Formula, Theory, Remark, out-of-plane ε∞ of the film
MgF₂(100) [P4₂/mnm]/Cu(110) [Fm-3m] stack, r²SCAN+rVV10, this method missed its lab check, 1.96
BaF₂(111) [Fm-3m]/Co(0001) [P6₃/mmc] stack, r²SCAN+rVV10, this method missed its lab check, 2.30
"P4mm BaTiO3(110), distorted by relaxation, on monolayer WSe2", r²SCAN+rVV10, this method missed its lab check, 5.59
Ca(OH)₂(0001) [P-3m1]/Mo(110) [Im-3m] stack, r²SCAN+rVV10, carriers leaked into the film; this method missed its lab check, 2.49
Lu₂O₃(110) [Ia-3]/Fe(110) [Im-3m] stack, r²SCAN+rVV10, this method missed its lab check, 3.93
YOF(0001) [R-3m]/Nb(100) [Im-3m] stack, r²SCAN+rVV10, this method missed its lab check, 3.11
SiO₂(101) [P4₁2₁2]/WN(0001) [P-6m2] stack, r²SCAN+rVV10, this method missed its lab check, 2.25
Cm ScAl3N4(010) on monolayer MoSe2, r²SCAN+rVV10, this method missed its lab check, 4.80
SrF₂(111) [Fm-3m]/MoO₂(001) [P4₂/mnm] stack, r²SCAN+rVV10, this method missed its lab check, 2.18
ZrO₂(210) [Pca2₁]/WN(0001) [P-6m2] stack, r²SCAN+rVV10, this method missed its lab check, 4.98
HfO₂(010) [Pbca]/HfN(100) [Fm-3m] stack, r²SCAN+rVV10, this method missed its lab check, 4.88
Pnma CaZrO3(010) on Fm-3m NiSi2(110), r²SCAN+rVV10, this method missed its lab check, 4.23
BaF₂(111) [Fm-3m]/Nb(110) [Im-3m] stack, r²SCAN+rVV10, this method missed its lab check, 2.30
Fm-3m MgO(100) on Fm-3m Ir(100), r²SCAN+rVV10, this method missed its lab check, 3.02
Al₂O₃(0001) [R-3c]/RuAl(111) [Pm-3m] stack, r²SCAN+rVV10, this method missed its lab check, 3.09
La₂O₃(0001) [P-3m1]/Mo(111) [Im-3m] stack, r²SCAN+rVV10, this method missed its lab check, 4.42